First-principles data

GaF₃ in the amorphous phase, reaction Ga(C2H5)3* → Ga vacancy + Ga(C2H5)3(g) at a top Ga atom (originally bonded to 5 F), 1.39 nm² cell
functional: rev-vdW-DF2//r2SCAN+rVV10
remark: not checked against measurements; a state may be metastable; one site of one small amorphous model
desorption energy of the etching product: 2.13 eV